DFT results

a-GaZnO (Ga:Zn = 2:1), O atom (bonded to 3 Ga; 3.75 Å from the defect) at interstitial H (charge +1; as a hydroxyl; nearest metals Zn at 2.3 Å, Ga at 2.4 Å, Ga at 2.9 Å, Zn at 3.0 Å and Ga at 3.1 Å) | r2SCAN (remark: such values missed their lab check; a learned potential made the glass; includes a lasting rearrangement of the glass) | electric quadrupole coupling constant C_Q of the O-17 nucleus 5.24 MHz | asymmetry η_Q of the quadrupole coupling tensor 0.43
baddeleyite-type hafnia, tin-nitrogen pair (Sn_Hf–N_i), lowest-energy structure taken separately for each charge | DD-r²SCAN (remark: not checked against measurements) | P_min (q = -1, E_F at VBM), lowest principal value of the elastic dipole tensor P_ij (P > 0 for expansion) -0.2 eV | intermediate principal component of the defect elastic dipole in charge state -1, Fermi energy at the valence-band maximum, positive for a defect that expands the host 6.9 eV | P_max(q = -1, E_F = E_VBM), largest eigenvalue of the elastic dipole tensor (positive = expansion) 10.6 eV
MgZnO2 in space group Pmc2₁ with 3.12% Mo substitution on the Zn sublattice, 6.6×10²⁰ cm⁻³, ordered alloy, periodic array of neutral dopants, at the undoped r2SCAN lattice, site symmetry 1, no spin-orbit coupling | TASK on r²SCAN geometries (remark: not checked against measurements; another form is close in energy, and other methods may prefer it; its carriers are neither clearly free nor bound) | computed average energy of the third-lowest majority-channel gap-state band above the VB edge 3.45 eV | computed bottom of the third-lowest majority-spin impurity band in the gap (above the valence band edge) 3.40 eV | computed top of the third-lowest majority-spin impurity band in the gap (above the valence band edge) 3.46 eV | electron filling of the third-lowest in-gap impurity band in the majority-spin channel 100 % | share on Mo of the third-lowest majority-spin impurity band in the gap 69 % | share on Mo's neighbors of the third-lowest majority-spin impurity band in the gap 22 %
4H-SiC(11-20) with 7.5 HBr nm⁻² adsorbed on the initially clean surface, A = 1.07 nm² per surface cell | r²SCAN+rVV10 (remark: from a provisional projection) | arithmetic mean of the H-C ICOHP over added H atoms bonded to 1 C -8.03 eV | mean ICOBI per H–C bond, added H with 1 C neighbors 0.86
pristine C54 TiSi2(001), surface Ti atom (bonded to 8 Si, and to O of the adsorbate; 0.1 Å above the adsorbate-free surface's top heavy atom; one of 2 alike) beside intact adsorbed Si(OEt)4, adsorbed at an areal density of 0.64/nm² | RPBE ΔSCF on r²SCAN+rVV10 geometries (remark: its lab check passed, but had no case like this; the thin slab distorts; the surface is metastable, as it has a lower form) | Ti 2p3/2 binding energy shift relative to the substrate peak 0.78 eV
beta-gallium(III) oxide, tungsten at the gallium position, Ga(oct) site, q = +2, 1 unpaired electron | PBEsol (partly with r²SCAN force constants) + T-matrix (remark: not checked against measurements; the defect's scattering is probably a little low; a charged defect's resonance can depend on the cell's size; leaves out scattering by the defect's spin or reorientation) | f_res,min from the phonon scattering phase shifts, sharp or broad resonance 2.4 THz
a-InZnO (In:Zn = 1:1), H on metal at an O vacancy holding one H (charge -1; with two electrons trapped on metals) | LAK on r²SCAN geometries (remark: such values missed their lab check, which had only other elements; a learned potential made the glass; most sites may ionize in a larger cell; some sites aren't minima in HSE06; most sites are probably less stable than at charge +1) | ²H quadrupole coupling constant magnitude C_Q averaged over the 6 sites where the ²H bonds to 2 Zn 0.055 MHz
unsupported 6-cation-layer ZrO2 (111) slab cleaved from the monoclinic P21/c phase, clean surfaces, 1 substitutional Ti for Zr in a 49 Å² lateral cell, dopants in the second cation layer | r²SCAN on r²SCAN+rVV10 geometries (remark: the same calculation in r2SCAN+rVV10 missed its lab check) | dopant segregation energy from the center of the film (negative when segregation is favored) -0.161 eV per Ti